DFT results

bare W(110) surface, triisobutylaluminium adsorbed on a full inhibitor layer of butanethiol (bound by BuSH → C4H9S* + ½ H2; 6.1 per nm²), 1.48 nm² cell
functional: r2SCAN+rVV10
minimum Al(molecule)–H(inhibitor) distance: 2.88 angstrom
elevation of the precursor's Al above the highest non-hydrogen atom of the undisturbed layer: 3.4 angstrom
sum of the Bader net atomic charges over the adsorbed molecule: 0.01 e

amorphous HfO2 with 6.7 OH per nm², reaction Hf(NMe2)4 → HfC8H24N4(H)* (in which the surface's O-H bond parts, with what it took from the surface in brackets; Hf(NMe2)4 = tetrakis(dimethylamido)hafnium) at a full inhibitor layer of 1-hexyne (bound by BuCCH + OH* → C6H9* + H2O; 5.0 per nm²), less one molecule per cell,, 1.19 nm² cell
functional: ωB97M-V//r2SCAN+rVV10
remark: not checked against measurements; from a constrained structure, not a true saddle; one patch of a glass that a learned potential made; the top may be a constrained point on the way into the layer
transition-state energy relative to the separated reactants: -0.93 eV

clean TiN(100), reaction [C8H18O3P]* + Ru(tmm)(CO)3 → [C8H18O3P]Ru(tmm)(CO)2* + CO (Ru(tmm)(CO)3 = tricarbonyl(trimethylenemethane)ruthenium) at a full inhibitor layer of octylphosphonic acid (bound by OctPO3H2 → PC8H18O3* + ½ H2; 5.0 per nm²), less one molecule per cell,, 1.78 nm² cell, gas at 10 Pa
functional: transition-state theory on rev-vdW-DF2//r2SCAN+rVV10
remark: not checked against measurements; from a constrained structure, not a true saddle; its electronic state is in doubt; with estimated vibrations
log10 of the first-order rate constant for reaction of the adsorbed species, in s⁻¹, at 250 °C: -27.3

(0001)-oriented Ru with a (2×2) superstructure of hcp-bound O (one O per four surface Ru atoms), reaction HfCl4 → HfCl3* + Cl* at a full inhibitor layer of aniline (bound by aniline → C6H6N* + ½ H2; 4.0 per nm²), less one molecule per cell,, 1.76 nm² cell, gas at 10 Pa
functional: transition-state theory on optB88-vdW//r2SCAN+rVV10
remark: not checked against measurements; from a constrained structure, not a true saddle; with estimated vibrations
log10 of the net turnover frequency in s⁻¹ at 150 °C, neglecting competing reactions: 3.4
log10 of the net turnover frequency in s⁻¹ at 250 °C, neglecting competing reactions: 2.9
log10 of the net turnover frequency in s⁻¹ at 350 °C, neglecting competing reactions: 2.5

a-SiO2 slab with 4.1 surface OH per nm², reaction O-H* + HfCl4 → O-HfCl3* + HCl at a full inhibitor layer of (dimethylamino)dimethyl(3,3,3-trifluoropropyl)silane (bound by SiMe2(C2H4CF3)(NMe2) + H* → SiC5H10F3* + C2H7N; 2.1 per nm²), 1.45 nm² cell, gas at 10 Pa
functional: transition-state theory on rev-vdW-DF2//r2SCAN+rVV10
remark: not checked against measurements; one patch of a glass that a learned potential made; the slab has a lower form; with estimated vibrations
activation energy of the reaction from the adsorbed state, from the local Arrhenius slope at 250 °C: 0.82 eV
log10 of the first-order rate constant for reaction of the adsorbed species, in s⁻¹, at 250 °C: 5.2
log10 kr (reverse reaction, kr in s⁻¹) at 250 °C: 11.1
decadic logarithm of the reaction probability per incident molecule at 250 °C: -8.2

bare Cu(100) surface, reaction Ru(tmm)(CO)3 → C7H5O3Ru* + H* (by C-H scission; Ru(tmm)(CO)3 = tricarbonyl(trimethylenemethane)ruthenium), 1.01 nm² cell, gas at 10 Pa
functional: transition-state theory on r2SCAN+rVV10
remark: this method missed its lab check on sticking probabilities
log10 kr (reverse reaction, kr in s⁻¹) at 250 °C: 7.2
decadic logarithm of the reaction probability per incident molecule at 250 °C: -0.1